a coherent, periodic (001) multilayer of perovskite-phase SrTiO$_3$ and SrZrO$_3$ (3 and 1 cation planes in turn, stress-free, space group Pc) was studied in r²SCAN+rVV10 (remark: not checked against measurements; its symmetry isn't settled), where its effective coordination number of Ti equals 5.7, its largest displacement of Ti from its ideal site equals 0.15 Å, its mean bond length of Zr equals 2.069 Å, its shortest bond of Zr equals 2.046 Å, its effective coordination number of Zr equals 6 and its largest displacement of Zr from its ideal site equals 0.03 Å.